{"formula": "gas-phase reaction Cr(iPr-amd)3 → Cr(iPr-amd)2 + iPr-amd", "case": "iPr-amd: N,N'-diisopropylacetamidinato", "xc": "PBE0-D3(BJ)", "d_min(Cr-N) to the leaving ligand in the reactant [Å]": 2.069, "longest Cr-N(leaving ligand) distance in the reactant geometry [Å]": 2.077, "overall Wiberg-Mayer bond order between the leaving ligand and the rest of the complex": 0.80, "QTAIM charge of the leaving ligand in the reactant [e]": -0.60, "bond snapping energy (electronic, unrelaxed fragments) [kJ/mol]": 428}